Simulation summary

crystal	space group	theory	formation energy per atom [eV per atom]	experiment
lead monotelluride	I4/mmm, no. 139	r2SCAN+rVV10	-0.4	PbTe (Fm-3m): formation enthalpy -70.7 kJ/mol (298 K)
Ir3Ca4	C2/c, no. 15	r2SCAN	-0.4	-
Ga3ZnTi2	Cmmm, no. 65	r2SCAN	-0.5	-
CrGaCs2F6	Fm-3m, no. 225	r2SCAN+U	-2.8	-
Al2CaTe4	Cccm, no. 66	r2SCAN+rVV10	-0.9	-
Ru4Sr5O15	P-3c1, no. 165	r2SCAN	-2.1	-
RbLi2BiI6	R-3	r2SCAN+rVV10	-1.1	-
Sc4Y5	I4/mmm, no. 139	r2SCAN	0.1	-
AlIn2TlF6	P-1, no. 2	r2SCAN	-2.7	-
NaKAsSe3	Cmcm, no. 63	r2SCAN+rVV10	-0.8	-
CrMnFe6	R-3m	r2SCAN	0.1	-
C16H10I2O2	C2/c, no. 15	r2SCAN+rVV10	0.0	-
ZnAg2Ba8	C2/m, no. 12	r2SCAN	-0.1	-
NpCaK2F8	I-4m2, no. 119	r2SCAN	-3.8	-
Mg6ScY	P-6m2, no. 187	r2SCAN	-0.1	-
YPt2Sn	P21/m	r2SCAN	-1.1	-
C9H13ClN2O5	P-1, no. 2	r2SCAN+rVV10	-0.2	-
In3Ag3Mg	R-3, no. 148	r2SCAN	-0.1	-
IrU	Cmcm, no. 63	r2SCAN	-0.7	-
CuRhBr6	C2/m	r2SCAN+rVV10	-0.4	-
V4Cu3O12	Cm, no. 8	r2SCAN+U	-1.9	-
Na2MnC2O6	R-3, no. 148	r2SCAN+U	-1.9	-
Ga2Pd3Mg2	C2/m, no. 12	r2SCAN	-0.6	-
Nb2FeIn	P4/mmm	r2SCAN	0.0	-
TiAgPS5	P-1, no. 2	r2SCAN+rVV10	-0.7	-
Ca2Fe2Si5O14(OH)	P-1	r2SCAN+U	-2.8	-
Au6CuPd12	R-3, no. 148	r2SCAN	-0.1	-
CoCrZr	Amm2, no. 38	r2SCAN	0.0	-
CoY2Si3	P6/mmm, no. 191	r2SCAN	-0.8	-
AuAgBa2	P2_1/m, no. 11	r2SCAN	-0.5	-
NbMgSr2O6	Fm-3m, no. 225	r2SCAN	-2.9	-
Ca3Au2Zn2P4	P-3m1	r2SCAN	-0.9	-